NaLaNiWO6 [P21/m], lead-for-sodium substitution, on 1 of 4 sublattice sites | r²SCAN0 | theoretical widest gap near the Fermi level: 4.074 eV | theoretical gap between filled and empty levels: 0.454 eV | net spin moment of the cell: 7 μB | largest spin moment on one atom: 1.788 μB